DFT results

crystal & space group & case & method & remark & result \\
\hline
HfZrO4 & Pc & Al on Hf's site next to W on Hf's site, polar orthorhombic phase, Hf and Zr in alternate (001) planes, charge 0, spin 1/2, about C1 symmetry, nucleus: Hf with 7 O at 2.03 to 2.26 Å, 3.79 Å from the atom with the most spin & r2SCAN on HSE06 geometries & - & local spin population from Voronoi analysis 0.003 electrons \\
hexagonal La2O3 & P-3m1 & Ni on La's site, charge +1, spin 2, about Cs symmetry, nucleus: La with 7 O at 2.35 to 2.79 Å, 3.93 Å from the atom with the most spin, mean of 2 alike & PBEsol on HSE06 geometries & a lower, rearranged state exists & local spin population from Voronoi analysis 0.008 electrons \\
monoclinic HfO2 & P21/c & Ti on Hf's site next to interstitial Li, charge -1, spin 1, about C1 symmetry, nucleus: Hf with 7 O at 2.06 to 2.25 Å, 3.53 Å from the atom with the most spin & PBEsol on HSE06 geometries & - & local spin population from Voronoi analysis 0.009 electrons \\
4H-silicon carbide & - & H–Ti complex (H_i–Ti_Si), 4H polytype, charge 0, spin 1/2, on the quasi-cubic site of Si, about Cs symmetry, nucleus: Si with 4 C at 1.83 to 1.90 Å, 3.16 Å from the atom with the most spin, mean of 2 alike & PBEsol on HSE06 geometries & this charge is never the stable one & local spin population from Voronoi analysis 0.005 electrons \\
MgO & Fm-3m & Ga on Mg's site next to N on O's site, charge +1, spin 1/2, about C2v symmetry, nucleus: Mg with 5 O at 2.04 to 2.13 Å and 1 N at 2.17 Å, 2.17 Å from the atom with the most spin, mean of 4 alike & DD-PBE0 on HSE06 geometries & - & local spin population from Voronoi analysis 0.015 electrons \\
zinc-blende SiGe & F-43m & Fe on Si's site, an ordered alloy, charge -1, spin 5/2, about Td symmetry, nucleus: Si with 4 Ge at 2.39 to 2.40 Å, 7.85 Å from the atom with the most spin, mean of 12 alike & DD-PBE0 on HSE06 geometries & the ground state is unsure & local spin population from Voronoi analysis 0.010 electrons \\
quartz (silica) & P3_221, trigonal & F–Zr complex (F_i–Zr_Si), charge 0, spin 1/2, about C1 symmetry, nucleus: Zr with 4 O at 1.91 to 2.16 Å and 1 F at 2.07 Å, part of the defect, 2.16 Å from the atom with the most spin & DD-PBE0 on HSE06 geometries & - & local spin population from Voronoi analysis -0.010 electrons \\
wurtzite GaN & P63mc & Fe on Ga's site next to interstitial Be, charge +1, spin 2, about Cs symmetry, nucleus: Fe with 4 N at 1.93 to 2.19 Å and 1 Be at 2.24 Å, part of the defect and with the most spin & PBEsol on HSE06 geometries & - & local spin population from Voronoi analysis 3.345 electrons \\
beta-gallium(III) oxide & - & Ti–C complex (Ti_Ga–C_O), charge 0, spin 1/2, on the Ga site with 6 O at a mean 2.00 Å and the O site with 3 Ga at a mean 1.87 Å, about Cs symmetry, nucleus: Ti with 1 C at 1.91 Å and 5 O at 1.92 to 2.15 Å, part of the defect, 1.91 Å from the atom with the most spin & DD-PBE0 on HSE06 geometries & this charge is never the stable one & local spin population from Voronoi analysis 0.123 electrons \\
InP (indium phosphide) & - & P–P complex (P_In–P_In), charge -1, spin 1/2, about C1 symmetry, nucleus: P with 2 P at 2.23 to 2.24 Å, part of the defect and with the most spin & r2SCAN on HSE06 geometries & this charge is never the stable one & local spin population from Voronoi analysis 0.384 electrons \\
c-boron nitride & - & vacancy–Si complex (V_N–Si_B), charge 0, spin 1, about C3v symmetry, nucleus: Si with 3 N at 1.85 Å and 3 B at 2.18 Å, part of the defect and with the most spin & HSE06 & - & local spin population from Voronoi analysis 0.360 electrons; net s-electron spin within the atom's projector augmented-wave sphere -0.009 electrons; atomic p spin population ρp (PAW sphere) 0.133 electrons; d-projected spin magnetization within the atom's PAW sphere 0.093 electrons \\
zinc-blende GaP & F-43m & Si on Ga's site next to a vacancy of Ga, charge +1, spin 3/2, about Cs symmetry, nucleus: P with 4 Ga at 2.36 to 2.37 Å, 3.79 Å from the atom with the most spin & HSE06 & the ground state is unsure & local spin population from Voronoi analysis 0.047 electrons; net s-electron spin within the atom's projector augmented-wave sphere 0.002 electrons; atomic p spin population ρp (PAW sphere) 0.028 electrons \\
zinc-blende GaAs & F-43m & As on Ga's site next to Be on Ga's site, charge 0, spin 1/2, about Cs symmetry, nucleus: Ga with 4 As at 2.45 to 2.46 Å, 6.13 Å from the atom with the most spin & HSE06 & - & local spin population from Voronoi analysis 0.007 electrons; net s-electron spin within the atom's projector augmented-wave sphere 0.003 electrons; atomic p spin population ρp (PAW sphere) 0.003 electrons \\
monoclinic ZrO2 & P21/c & Cl on O's site next to N on O's site, charge -1, spin 1/2, on the O site with 4 Zr at a mean 2.21 Å and the O site with 3 Zr at a mean 2.09 Å, about C1 symmetry, nucleus: Zr with 6 O at 2.10 to 2.28 Å and 1 Cl at 2.42 Å, with the most spin & HSE06 & - & local spin population from Voronoi analysis 0.392 electrons; net s-electron spin within the atom's projector augmented-wave sphere 0.032 electrons; d-projected spin magnetization within the atom's PAW sphere 0.290 electrons \\
α-Al2O3 & R-3c & La on Al's site next to Zr on Al's site, charge 0, spin 1/2, about C3 symmetry, nucleus: Zr with 6 O at 2.08 to 2.13 Å, part of the defect and with the most spin & PBEsol on HSE06 geometries & - & local spin population from Voronoi analysis 0.551 electrons \\
AlN (aluminum nitride) & - & Y–Ca complex (Y_Al–Ca_Al), charge +1, spin 1, about Cs symmetry, nucleus: N with 4 Al at 1.85 to 1.90 Å, 2.79 Å from the atom with the most spin, mean of 2 alike & r2SCAN on HSE06 geometries & - & local spin population from Voronoi analysis 0.069 electrons \\